Simulation summary

Calculations on Sr2Ga2I in P63/mmc, hexagonal with r2SCAN+rVV10 yield a calculated density of 4.85 g/cm^3, an energy relative to the most stable decomposition products of -64 meV per atom, a cohesive energy of 3.32 eV atom⁻¹ and a DOS(EF) of 0.26 per eV per atom.

With DFT (PBEsol), we obtain for ordered GaSn0.5Si0.5S3 in P1, triclinic a calculated density of 3.52 g/cm^3.

With r2SCAN+rVV10, we obtain for ThGaBi in Cmcm, orthorhombic a calculated density of 10.45 g/cm^3, a cohesive energy of 4.39 eV atom⁻¹ and a DOS(EF) of 0.489 per eV per atom.

Calculations on orthorhombic germanium(II) selenide with vdW-DF-cx yield a calculated density of 5.48 g/cm^3, an energy relative to the most stable decomposition products of 17 meV per atom and a DOS(EF) of 0.01 per eV per atom. In experiments on it, the density is 5.6 g/cm³.

With r2SCAN meta-GGA, we obtain for NaIrB in P4/nmm, tetragonal a calculated density of 5.99 g/cm^3, an energy relative to the most stable decomposition products of 79 meV per atom, a cohesive energy of 5.05 eV atom⁻¹ and a DOS(EF) of 0.31 per eV per atom.

Calculations on BaMg2PbSn in P4/nmm, tetragonal with r2SCAN+rVV10 yield a calculated density of 5.79 g/cm^3, an energy relative to the most stable decomposition products of 24 meV per atom, a cohesive energy of 3.02 eV atom⁻¹ and a DOS(EF) of 0.22 per eV per atom.

With r2SCAN meta-GGA, we obtain for MgAgGa in Pnma a calculated density of 6.23 g/cm^3, an energy relative to the most stable decomposition products of 19 meV per atom, a cohesive energy of 2.61 eV atom⁻¹ and a DOS(EF) of 0.23 per eV per atom.

With r2SCAN+rVV10, we obtain for CaGaF5 in C2/c a calculated density of 3.52 g/cm^3, an energy relative to the most stable decomposition products of 9 meV per atom and a cohesive energy of 4.89 eV atom⁻¹.

Calculations on CaBe2As2 in P-3m1, trigonal with r2SCAN meta-GGA yield a calculated density of 3.92 g/cm^3, an energy relative to the most stable decomposition products of -112 meV per atom and a cohesive energy of 3.84 eV atom⁻¹.

Calculations on LaVGe3 in P63/mmc with r2SCAN+rVV10 yield a calculated density of 6.95 g/cm^3, an energy relative to the most stable decomposition products of -55 meV per atom, a cohesive energy of 4.93 eV atom⁻¹ and a DOS(EF) of 0.13 per eV per atom.

Calculations on Rb2AgRhI6 in P-3m1, trigonal with r2SCAN+rVV10 yield a calculated density of 5.02 g/cm^3, an energy relative to the most stable decomposition products of 55 meV per atom and a cohesive energy of 2.77 eV atom⁻¹.

With r2SCAN meta-GGA, we obtain for PbSnS2 in Pmc21 a calculated density of 6.21 g/cm^3, an energy relative to the most stable decomposition products of -1 meV per atom and a cohesive energy of 3.57 eV atom⁻¹. When PbSnS2 (teallite, Pnma) is measured, the density is 6.36 g/cm³ (measured on mineral).